First-principles data

LiYCuIn in F-43m
functional: r²SCAN
interband ε2 (3 eV): 14
interband ε2 (5 eV): 8.2

BaMgCuGe2 in I-4m2
functional: r²SCAN
volume: 22.2 Å³/atom

TiCoSr2O6 in P4/mmm
functional: r2SCAN+U
states at the Fermi level: 0.072 per eV per atom

GaInZn2Zr2 in P-6m2
functional: r²SCAN
energy of formation: -0.43 eV/atom

W3SnRb2O12 in C2
functional: r²SCAN
energy of formation: -2.30 eV/atom

RbK2Tl3Cl6 in C2/m
functional: r2SCAN + SOC
valence spin splitting: 0.00 meV
valence spin splitting coefficient α: 0.00 eV Å
conduction spin splitting: 0.00 meV
conduction spin splitting coefficient α: 0.00 eV Å

NaGeNbO5 in P21/c
functional: r²SCAN
nearest neighbours (Ge–O): 1.75 Å
nearest neighbours (Nb–O): 1.81 Å
nearest neighbours (Na–O): 2.33 Å

MnAl2(PO4)2(OH)2·8H2O in P-1
functional: r2SCAN+U
field gradient Vzz (Mn): 1.72 ×10²¹ V/m²
field gradient's asymmetry (Mn): 0.76
quadrupole coupling size (Mn): 13.7 MHz
highest NQR line (Mn): 3.78 MHz
field gradient Vzz (P): -0.89 ×10²¹ V/m²
field gradient's asymmetry (P): 0.60

TlICl4 in Fddd
functional: r2SCAN+rVV10
theoretical least direct gap: 2.27 eV
theoretical band gap with spin-orbit coupling: 1.82 eV

C12H12ClCuN4O4S4 in P-1
functional: r2SCAN+rVV10
electrons per atom (filled shells, Cu 3d): 9.6
band centre from the valence band top (filled shells, Cu 3d): -0.69 eV
electrons per atom (filled shells, C 2p): 2.7
band centre from the valence band top (filled shells, C 2p): -5.75 eV
electrons per atom (filled shells, O 2p): 4.7
band centre from the valence band top (filled shells, O 2p): -3.74 eV

TlMoAs2O8 in P-1
functional: r2SCAN+U
sizes of spin moments (with spin-orbit coupling, Mo): 0.55 μB
net spin moment (with spin-orbit coupling): 1.00 μB per formula unit

InZn8Au2 in C2/m
functional: r²SCAN
width of hyperbolic range: 0.00 eV
mean interband ε2 from 800 to 2500 nm: 67

Rb3I2Cl in P-3m1
functional: HSE
theoretical least direct gap: 4.90 eV
theoretical band gap with spin-orbit coupling: 4.56 eV
theoretical least direct gap with spin-orbit coupling: 4.56 eV

Al9Ca2Ba in R-3m
functional: r²SCAN
electrons per atom (filled shells, Ba 5p): 5.9
band centre from the Fermi level (filled shells, Ba 5p): -13.47 eV
electrons per atom (filled shells, Al 3p): 2.4
band centre from the Fermi level (filled shells, Al 3p): -3.18 eV

Cu4RhNi4 in I4/mmm
functional: r²SCAN
absorption of a small sphere in water (400 to 700 nm): 17 μm²/μm³
absorption of a small sphere in water (700 to 1350 nm): 3.3 μm²/μm³

RhBa6O2 in C2/m
functional: r2SCAN+rVV10
mean Bader basin volume (Ba): 50.4 Å³
mean Bader basin volume (Rh): 43.5 Å³
mean Bader basin volume (O): 20.9 Å³

GaMnSr2O5 in Fmmm
functional: r2SCAN+U
energy above hull: 21 meV/atom
density: 5.23 g/cm³

thio-LISICON Li4GeS4
functional: r²SCAN
hole mass (along c): 0.98 m_e
hole mass (along b): 1.7 m_e
hole mass (along a): 4.3 m_e

Sn3AuRh4La2 in P-4m2
functional: r²SCAN
permittivity at 633 nm (ε1): -2.0
permittivity at 633 nm (ε2): 18

U2SrCs2S7 in I4/mmm
functional: r2SCAN+rVV10
electron mass (in the ab plane): 4.9 m_e

Al2Nb3C in P4132
functional: r²SCAN
shear modulus: 124 GPa
Young's modulus: 307 GPa
Poisson ratio: 0.24
density: 6.41 g/cm³
hydrostatic bulk modulus: 199 GPa
universal anisotropy index: 0.05

Y3ZnAl3Ge2 in P-62m
functional: r²SCAN
energy of formation: -0.69 eV/atom

SrBa2BN3 in P4/mmm
functional: r²SCAN
electron density of states mass: 0.53 m_e
effective density of conduction states at 300 K: 9.8e+18 per cm³
distance to the next conduction band: 0.64 eV
hole mass: 0.79 m_e
hole density of states mass: 1.7 m_e
effective density of valence states at 300 K: 5.5e+19 per cm³

CuAgS4 in P2/c
functional: r²SCAN
bulk modulus: 45 GPa